DFT results

* amorphous SiO2 with 4.1 OH per nm², reaction O-H* + O-Y(MeCp)2* → (O)2Y(MeCp)* + MeCpH (later ligand exchange; following O-H* + Y(MeCp)3 → O-Y(MeCp)2* + MeCpH; the grafted Y is bonded to one O and one OH of the surface), 1.45 nm² cell: r2SCAN+rVV10 (remark: one patch of a glass that a learned potential made) zero-point correction to the activation barrier (from the start of the path) -0.10 eV, change in zero-point energy on reaction to the separated products -0.04 eV